Simulation summary

| Formula | Case | Method | Remark | Core-level Si 2p3/2 binding-energy shift (relative to Si bonded to C and 3 Cl in gaseous Si(nPr)Cl3) [eV] |
|---|---|---|---|---|
| amorphous SiO2 with 4.1 OH groups/nm² | Si atom (in a molecule with no bond to the surface; bonded to C and 3 Cl) of intact adsorbed Si(nPr)Cl3, at a coverage of 0.69/nm² | HSE06 ΔSCF on r²SCAN+rVV10 geometries | not checked against measurements; one small patch, and a learned potential made the glass; the surface is metastable, as it has a lower form | -0.37 |